Computed values

We ran transition-state theory on optB88-vdW//r²SCAN+rVV10 (no better than guessing on published processes) on the initial uptake of RuO4 after the inhibitor CF3COOH (100 Pa; a full layer wherever it stays) on bare TiN(100) versus amorphous Si3N4 with 4.3 NH2 and 4.3 NH per nm² (precursor at 10 Pa) (remark: r2SCAN+rVV10 missed its lab check on sticking probabilities; first steps on ideal surfaces, not a film's selectivity; one patch of a glass that a learned potential made; the slab has a lower form; this approach missed its lab check on selectivity; uptake on Si3N4 is rough; uptake on TiN(100) is rough) and found that its log10 of the uptake rate on TiN(100) over that on Si3N4 at 150 °C is 14.0 and its log10 of the uptake rate on TiN(100) over that on Si3N4 at 250 °C is 11.1.